First-principles data

RuY2O6 [P-1]; DFT-r2SCAN; density: 5.57 g/cm³; energy above competing phases: 31 meV/atom; cohesive energy: 6.11 eV/atom
BaV2Sb2 [P4/mbm]; DFT-r2SCAN; density: 6.05 g/cm³; energy above competing phases: 196 meV/atom; cohesive energy: 3.76 eV/atom; states at Fermi level: 0.62 per eV per atom
TaPd2Se4 [C2/m]; r2SCAN+rVV10; density: 7.97 g/cm³; energy above competing phases: 65 meV/atom; cohesive energy: 4.60 eV/atom; states at Fermi level: 0.07 per eV per atom
NbWMn4 [P63mc]; DFT-r2SCAN; density: 9.80 g/cm³; energy above competing phases: 54 meV/atom; cohesive energy: 4.53 eV/atom; states at Fermi level: 0.62 per eV per atom
Sr3Zn2O5 [C2]; DFT-r2SCAN; density: 5.10 g/cm³; cohesive energy: 4.67 eV/atom
Ti2ReCo [Fm-3m]; DFT-r2SCAN; density: 10.03 g/cm³; energy above competing phases: 0 meV/atom; cohesive energy: 5.85 eV/atom; states at Fermi level: 0.29 per eV per atom
Ca4Cu2ZnSn5 [Pm]; DFT-r2SCAN; density: 5.45 g/cm³; energy above competing phases: 57 meV/atom; cohesive energy: 3.31 eV/atom; states at Fermi level: 0.35 per eV per atom
SrTeF6 [P-1]; DFT-r2SCAN; density: 4.26 g/cm³; energy above competing phases: 5 meV/atom; cohesive energy: 4.17 eV/atom
La2Mg3Ge3 [C2/m]; DFT-r2SCAN; density: 4.69 g/cm³; energy above competing phases: 26 meV/atom; cohesive energy: 3.76 eV/atom; states at Fermi level: 0.09 per eV per atom
ZrGe2N4 [Pm]; DFT-r2SCAN; density: 5.52 g/cm³; energy above competing phases: 60 meV/atom; cohesive energy: 5.31 eV/atom
Ru2NiCuO6 [C2/m]; r2SCAN+U; density: 6.07 g/cm³; energy above competing phases: 193 meV/atom; states at Fermi level: 0.12 per eV per atom
Ca2SnS4 [P-4]; r2SCAN+rVV10; density: 2.89 g/cm³; energy above competing phases: 82 meV/atom; cohesive energy: 4.45 eV/atom; vs experiment: Ca2SnS4 (orthorhombic, Pnma): density = 2.9256 g/cm³ (calculated from X-ray cell)
Y3GeTaCl5 [P1]; r2SCAN+rVV10; density: 4.27 g/cm³; energy above competing phases: 189 meV/atom; cohesive energy: 5.07 eV/atom; states at Fermi level: 0.17 per eV per atom
SiTeSe [P21/c]; r2SCAN+rVV10; density: 4.23 g/cm³; energy above competing phases: -1 meV/atom; cohesive energy: 3.64 eV/atom
Al2MgSiO6 [R-3]; DFT-r2SCAN; density: 3.95 g/cm³; energy above competing phases: 137 meV/atom; cohesive energy: 6.11 eV/atom
Al3CoCr4 [P4/mmm]; DFT-r2SCAN; density: 5.58 g/cm³; energy above competing phases: 44 meV/atom; cohesive energy: 3.90 eV/atom; states at Fermi level: 0.34 per eV per atom
NaSrNbVO6 [I4122]; DFT-r2SCAN; density: 4.93 g/cm³; cohesive energy: 5.96 eV/atom; states at Fermi level: 0.099 per eV per atom
TbH3 [Pmmn]; DFT-r2SCAN; density: 7.52 g/cm³; vs experiment: TbH3 (hexagonal, P-3c1): density = 6.81 g/cm³
Pd3Mn2Zr [P-3m1]; DFT-r2SCAN; density: 9.11 g/cm³; energy above competing phases: 67 meV/atom; cohesive energy: 4.60 eV/atom; states at Fermi level: 0.30 per eV per atom
PbPuTe2 [R-3m]; r2SCAN+rVV10; density: 8.71 g/cm³; energy above competing phases: 113 meV/atom; cohesive energy: 3.87 eV/atom; states at Fermi level: 0.30 per eV per atom
Cu2MnP2O8 [P1]; r2SCAN+U; density: 4.28 g/cm³; energy above competing phases: 25 meV/atom
MnPbO3 [Fd-3m]; r2SCAN+U+rVV10; density: 8.40 g/cm³; states at Fermi level: 0.486 per eV per atom
Bi3Ni3Ti2 [P3112]; r2SCAN+rVV10; density: 9.66 g/cm³; energy above competing phases: 60 meV/atom; cohesive energy: 4.28 eV/atom; states at Fermi level: 0.55 per eV per atom
MnLaF6 [P42/m]; r2SCAN+U; density: 4.84 g/cm³; energy above competing phases: 53 meV/atom